Simulation summary

With DD-PBE0, we obtain for interstitial O in amorphous InGaZnO4 of low density (5.24 g/cm³) (at a site where it rests at charge 0 as a peroxide ion, with O bonded to Ga at 1.99 Å, In at 2.21 Å, and O bonded to Zn at 2.07 Å, In at 2.25 Å, Zn at 2.29 Å, Fermi level at the conduction band minimum, against ½O2) (remark: a learned potential made the glass; not checked against measurements, and a related check on crystals missed; a single hole may be bound too weakly; one site in one model; a lower form of another sort isn't counted) an energy of formation for charge state -1 of -0.04 eV.
With transition-state theory on r2SCAN+rVV10, we obtain for the reaction AlMe3 → C3H8Al* + H* (by C-H scission; AlMe3 = trimethylaluminium) at a full inhibitor layer of butanethiol (bound by BuSH → C4H9S* + ½ H2; 5.7 per nm²), less one molecule per cell, on bare (0001) face of ruthenium (1.57 nm² cell, gas at 10 Pa) (remark: not checked against measurements; from a constrained structure, not a true saddle; the top may be a constrained point on the way into the layer; with estimated vibrations) an Arrhenius parameter Ea for the rate constant from the adsorbed state at 250 °C of 0.04 eV, a base-10 logarithm of the Arrhenius A factor for reaction from the adsorbed precursor state in s⁻¹ at 250 °C of 10.5, a log10 of the first-order rate constant for reaction of the adsorbed species, in s⁻¹, at 250 °C of 10.1 and a log10 of the reaction probability at 250 °C of -2.9.
Calculations on the reaction Ir(C2H4)2(acac)* → Ir(C2H4)(acac)* + C2H4* on Ir(211) (acac: acetylacetonate) with optB88-vdW//rev-vdW-DF2 (remark: this method puts whole depositions too far uphill) yield a ΔEr (each adsorbed species calculated separately) of -2.33 eV.
With PBEsol on HSE06 geometries, we obtain for V_{Ga} in zinc-blende GaP (charge -1, spin 1, about C3v symmetry, nucleus: P with 4 Ga at 2.36 to 2.39 Å, 3.91 Å from the atom with the most spin, mean of 6 alike) (remark: the isotropic part lacks core polarization; in a test radical the isotropic part was over 25% off the all-electron value) an A_iso(³¹P) of 14.4 MHz and a ³¹P anisotropic hyperfine coupling constant b (A∥ = a + 2b) of 8.33 MHz.
With ωB97X-D3(BJ), we obtain for gaseous TeOF3 (name: trifluorooxotellurium) a stockholder (Hirshfeld) charge on Te of 0.81 e, a stockholder (Hirshfeld) charge on O of -0.14 e, a minimum Hirshfeld atomic charge q(F) of -0.25 e, a most positive fluorine Hirshfeld atomic charge of -0.18 e, an unpaired spin population on tellurium from Hirshfeld analysis of 0.01 and an unpaired spin population on oxygen from Hirshfeld analysis of 0.92.
With PBEsol ΔSCF on r2SCAN+rVV10 geometries, we obtain for an O atom (bonded to C, and to Hf of the surface) of intact adsorbed Mo(CO)6 on fluorinated m-HfO2(-111) at a coverage of 18.3 F atoms nm⁻² (coverage 0.76 per nm²) (remark: not checked against measurements; the surface is metastable, as it has a lower form; a bond of the surface opens) a core-level O 1s binding-energy shift (relative to O bonded to C in gaseous hexacarbonylmolybdenum) of -0.10 eV.
With r2SCAN-D4//ωB97X-D3(BJ), we obtain for the gas-phase dissociative electron attachment e⁻ + S(OH)(OEt) → S(OEt)⁻ + OH (remark: not checked against measurements) a thermochemical onset at 0 K of 1.44 eV.
Calculations on a free-standing (011) film of 7 cation layers cut from polar orthorhombic (Pca21) ZrO2 (polar axis c, bare) with PBEsol on r2SCAN+rVV10 geometries (remark: not checked against measurements; includes the effect of the field from its faces' net charge; it may have no barrier to the lower form; only metastable) yield a surface excess energy per unit area relative to the parent crystal, averaged over both sides of 1.607 J/m² and a relative energy with the bulk monoclinic (P21/c) phase set to zero of 594.2 meV per cation.
Calculations on an In atom (neighbours O at 2.09, 2.14, 2.16, 2.16, 2.29 and 2.33 Å; nearest metal Zn at 2.99 Å) in amorphous In-Ga-Zn oxide (In:Ga:Zn = 4:2:3) (defect-free, quenched sample 3) with HSE06 ΔSCF on r2SCAN geometries (remark: not checked against measurements; a learned potential made the glass) yield an In 3d XPS binding energy shift vs. the mean over In atoms in the defect-free film of -0.43 eV.
Calculations on Cu_{Ga} in beta-Ga2O3 (in its lowest form at each charge) with DD-r2SCAN (remark: the supercell may bias an open shell's anisotropy; not checked against measurements) yield a lowest principal elastic dipole moment at charge +1 and EF = Ev (positive sign: defect expands the lattice) of -1.0 eV, an intermediate principal double-force moment of the defect (elastic dipole, positive = expansive), charge +1, Fermi level at the top of the valence band of 1.0 eV and a maximum principal elastic dipole, charge +1, EF − E_VBM = 0 (positive for expansion) of 2.1 eV.
Calculations on a surface Si atom (bonded to O and 3 Si; 2.6 Å below the adsorbate-free surface's top heavy atom) beside reacted H2O2 (split into 2 × OH (on Si)) on Si(100)-(2×1) with one OH and one H coadsorbed on each dimer in a non-alternating arrangement along the row (coverage 0.85 per nm²) with r2SCAN on r2SCAN+rVV10 geometries (remark: other products may be lower) yield a Bader effective charge of silicon in the ground state of 0.79 e and a Bader atomic charge q(Si) in the core-hole final state, hole charge counted of -0.29 e.
Calculations on O interstitial in amorphous In-Ga-Zn-O (In:Ga:Zn = 1:3:6) (at a site where it rests at charge 0 as a peroxide ion, with O bonded to Ga at 2.25 Å, In at 2.27 Å, and O bonded to Ga at 1.92 Å, Zn at 2.03 Å, Zn at 2.27 Å) with HSE06 (relaxed in HSE06) (remark: a learned potential made the glass; not checked against measurements, and a related check on crystals missed; the RPA puts such levels lower in energy; one site in one model) yield a (0/2-) charge transition level below the CBM of 0.94 eV.
Calculations on a C atom (in C8H21HfN2O2; bonded to 2 H, O and C; one of 2 alike) of the adsorbed product of the step O-Hf(NEtMe)3* + glycol → O-Hf(NEtMe)2(OCH2CH2OH)* + HNEtMe (earlier: Hf(NEtMe)4 binds at O-H and loses NEtMe as HNEtMe) on α-cristobalite SiO2(101) surface with 4.9 single silanol groups per nm² (coverage 0.61 per nm²) with r2SCAN ΔSCF on r2SCAN+rVV10 geometries (remark: its lab check passed, but had no case like this; the product may have lower forms) yield a C 1s binding energy (referenced to the vacuum level of the adsorbate-free surface, calibrated to one measured line) of 292.37 eV.
Calculations on the reaction Si-O + HF → Si-F + H-O of one molecule with one Si-O bond in Hf2Si2O5N2 in the amorphous state (at one 1.59 Å bond picked as typical, with the attacked Si bonded to 2 O and 2 N, and the leaving O to 1 Si and 1 Hf at an angle of 171° to the bond, in the product) with r2SCAN+rVV10 (remark: a learned potential made the glass; other bonds change too; the attacked bond doesn't fully break) yield an atoms-in-molecules (AIM) charge on the Si undergoing attack of 3.20 e, a Bader charge q(O) of the leaving atom of -1.44 e, a partial charge (Bader) on the molecule's F of -0.86 e and a q_Bader(transferred H) of 0.65 e.
Calculations on Hg_{Ge} in diamond-cubic Ge (net spin 1 μB at charge -1 and 0 μB at charge -2) with DD-r2SCAN (remark: such barriers missed their lab check, and real ones can be far lower) yield a ΔEb for electron capture, q = -1 (classical, from potential energy curves along the configuration coordinate) of 0.37 eV, a Marcus barrier for electron capture in charge state -1 of 0.74 eV and a non-radiative hole-capture barrier by Marcus theory, starting from charge state -2 of 0.50 eV.
Calculations on the surface reaction Co(TMEDA)Cl2(ads) + Al(CH3)2Cl(ads) → Co(TMEDA)Cl(ads) + Al(CH3)2Cl2(ads) on CoAl(110) with Al/Co termination (tmeda: tetramethylethylenediamine) with r2SCAN+rVV10//rev-vdW-DF2 (remark: the same calculation in rev-vdW-DF2 missed its lab check; the energy of spin polarization is rev-vdW-DF2's; close to its periodic image, so may depend on the cell's size; may be too high, as its change with spin is borrowed; only an estimate, as no saddle converged; the slab's lower magnetic state isn't used; further bonds break past the saddle) yield an activation energy relative to the separately adsorbed reactants of 0.44 eV.
With harmonic transition-state theory on optB88-vdW//rev-vdW-DF2, we obtain for the reaction Mo((CH3)3CN)2(N(CH3)2)2* → Mo((CH3)3CN)2(CH3NCH2)(N(CH3)2)* + H* on Mo(111) (remark: the same calculation in rev-vdW-DF2 missed its lab check on barriers) a log10 kf(200 °C) in s⁻¹ of 11.9, a log10 kf(300 °C) in s⁻¹ of 12.0, a log10 kf(400 °C) in s⁻¹ of 12.1, a log10(k_rev/s⁻¹) at 300 °C, per site at unit coverages of 3.6 and a log10 γ at 300 °C, γ = reaction probability per gas-surface collision of 0.0.
Calculations on WI2 (Cmce) with rev-vdW-DF2 (remark: not checked against measurements) yield a formation energy from the elements (from solid W and I₂ gas) of -0.4 eV atom⁻¹.
Calculations on anatase TiO2 with 1 V for Ti and 1 N for O in 8 formula units (lowest arrangement found, stress-free, space group Cm, the ideal anatase cell's axes a ≤ b) with DFT (LDA) (remark: not checked against measurements) yield a unit-cell edge length a of 3.722 Å, a unit-cell dimension b of 3.786 Å, a c of 9.350 Å, a cell volume per formula unit of 32.94 Å3 and a maximum deviation of the cell angles from 90° of 0.4 degrees.
Calculations on the reaction O-H* + RuO4 → O-RuO3(OH)* on amorphous Si2N2O substrate exposing 1.7 NH2, 3.4 OH and 3.4 NH sites per square nanometer (1.18 nm² cell, gas at 10 Pa) with transition-state theory on r2SCAN+rVV10 (remark: this method missed its lab check on sticking probabilities; an electron probably moves on adsorption; its edge-sharing tetrahedra may be unusually reactive; one patch of a glass that a learned potential made; the slab has a lower form) yield an Arrhenius parameter Ea for the rate constant from the adsorbed state at 250 °C of 0.97 eV, a base-10 logarithm of the Arrhenius A factor for reaction from the adsorbed precursor state in s⁻¹ at 250 °C of 11.8, a log10 of the first-order rate constant for reaction of the adsorbed species, in s⁻¹, at 250 °C of 2.5 and a log₁₀ of the forward reaction rate per surface site (s⁻¹) at 250 °C, back reaction ignored of -4.1.
Calculations on a pseudomorphic Ru overlayer on Pd(100) with r2SCAN+rVV10 (remark: this method missed its lab check on wetting; the slab's magnetism may be an artefact) yield an energy per atom to add ML 1, referenced to strain-free bulk metal (negative if wetting) of 1.08 eV, a formation energy per atom of monolayer 2 relative to the unstrained bulk metal of -0.13 eV, a formation energy per atom of monolayer 3 relative to the unstrained bulk metal of 0.37 eV, a change in surface energy on adding the first monolayer, relative to the bulk metal of 2.29 J/m² and a first-layer binding energy per atom with respect to isolated gas-phase atoms (positive if bound) of 5.59 eV.
Calculations on Al(C2H5)2Cp adsorbed on Al/Ir-terminated IrAl(110) with RPBE//rev-vdW-DF2 (remark: the same calculation in rev-vdW-DF2 missed its lab check on binding energies) yield a Gibbs adsorption energy within the harmonic approximation at 200 °C and 10 Pa of 0.53 eV, a Gibbs adsorption energy within the harmonic approximation at 300 °C and 10 Pa of 0.88 eV and a Gibbs adsorption energy within the harmonic approximation at 400 °C and 10 Pa of 1.23 eV.
Calculations on the gas-phase protolysis SiH(CH3)3 + HCOOH → SiH(CH3)2(OCHO) + CH4 with ωB97X-D3(BJ) yield a ΔrS(298 K, 1 bar) of -20.0 J/(mol K) and a vibrational zero-point term in ΔrH of -2.6 kJ/mol.
Calculations on a single Ru adatom on Ti(0001) with both in-plane lattice constants reduced by 1.5% with DFT-PBEsol (remark: not checked against measurements; the program warned about an electronic state) yield a ΔE_hop, easy direction of 0.335 eV.
Calculations on H migration by the interstitial mechanism in bixbyite In2O3 (Ia-3) (path: the lowest for long-range travel, charge +1) with DFT-r2SCAN (remark: not checked against measurements) yield a diffusion barrier at -1.5% volume change under isotropic (hydrostatic) strain of 0.830 eV, a diffusion barrier at +1.5% volume change under isotropic (hydrostatic) strain of 0.784 eV, a migration energy at -2% biaxial strain in the (001) plane for the most favorable orientation of 0.795 eV, a migration energy at +2% biaxial strain in the (001) plane for the most favorable orientation of 0.722 eV, a migration energy at -1% strain under uniaxial stress along [110], most favorable orientation of 0.800 eV and a migration energy at +1% strain under uniaxial stress along [110], most favorable orientation of 0.778 eV.
With PBE0-D3(BJ), we obtain for gaseous AlMe2(OSiMe3) a coordination bond length Al-C, central atom to ligand of 1.946 Å, a coordination bond length Al-O, central atom to ligand of 1.691 Å, an IAO atomic charge at the Al center of 1.28 e and a Bader charge of the central Al atom of 2.37 e.
Calculations on gaseous AsH2(tBu) (name: (tert-butyl)arsine) with binary-encounter-Bethe (BEB) theory on Hartree-Fock orbitals with an ωB97M-V threshold (remark: not checked against measurements) yield a Maxwellian electron-impact ionization rate coefficient at Te = 2 eV of 4.3e-16 m³/s, a Maxwellian electron-impact ionization rate coefficient at Te = 3 eV of 3.3e-15 m³/s, a Maxwellian electron-impact ionization rate coefficient at Te = 5 eV of 2.1e-14 m³/s and a Maxwellian electron-impact ionization rate coefficient at Te = 10 eV of 1.1e-13 m³/s.
With ωB97M-V/C-PCM//B3LYP-D4, we obtain for In–Sb hydrolysis (cluster: InCl2(H2O)-SbH2, model for: InSb, reagent and solvent: water) (3 further explicit waters, in pure water, hydrolysis) (remark: this method missed its lab check; the change with temperature is unreliable; the metal has fewer neighbors than in many solids, so may react far more easily than its film; the metal may hold too few waters; ωB97M-V's barriers on metals are below measured ones) a log10 of the reaction rate per bond in 1/s from the Eyring equation for pure water at 80 °C of -8.5 and a log10 of the reaction rate per bond in 1/s from the Eyring equation for pure water at 160 °C of -6.1.
With scalar-relativistic ωB97M-V, we obtain for an isolated neutral Ge–Sr atom pair (lowest electronic state found, relative to the separate atoms) (remark: not checked against measurements) an E_int at R = 0.3 Å of 7845.2 eV, an E_int at R = 0.35 Å of 5280.5 eV, an E_int at R = 0.4 Å of 3684.0 eV, an E_int at R = 0.45 Å of 2624.4 eV, an E_int at R = 0.5 Å of 1930.7 eV and an E_int at R = 0.6 Å of 1082.5 eV.
Calculations on wurtzite AlN containing 27.1 at.% scandium relative to total cations ((0001) film at -1% biaxial strain, one quasi-random Al35Sc13N48 cell, uniform polarization reversal through the layered hexagonal structure) with r2SCAN+rVV10 (remark: not checked against measurements) yield a barrier height for polarization switching of 348.3 meV per formula unit and an E_reversed − E_initial (dopants fixed in place) of 3.0 meV per formula unit.
Calculations on Ga_{Si} in 4H-SiC (4H polytype, charge 0, spin 1/2, on the hexagonal site of Si, about C1 symmetry, nucleus: C with 4 Si at 1.89 to 1.91 Å, 2.98 Å from the atom with the most spin) with DFT-HSE06 yield a smallest-magnitude principal value of the ¹³C hyperfine tensor of -1.61 MHz, an A(¹³C) principal value (second largest in magnitude) of -1.71 MHz, a ¹³C hyperfine tensor eigenvalue with the largest absolute value of 26.3 MHz and a core polarisation term of the ¹³C isotropic HFCC of -10.7 MHz.
With ωB97M-V/SMD//B3LYP-D4, we obtain for Si–O bond cleavage in Si(OSiH3)F2-OSiH3 (a cluster model of SiO2) by H3PO4 in aqueous solution (3 further explicit waters, etchant at 1 mol/L, associative path) (remark: this method missed its lab check) a gas-phase electronic term ΔE‡_gas of the Gibbs energy of activation at 25 °C of -101.4 kJ/mol, a ΔΔG‡_solv (continuum model, 25 °C) of 87.1 kJ/mol, a zero-point correction to the Gibbs free energy barrier at 25 °C of 9.7 kJ/mol, a thermal enthalpy part of the Gibbs energy barrier at 25 °C of -4.5 kJ/mol and a -TΔS term in the Gibbs free energy barrier at 25 °C of 68.8 kJ/mol.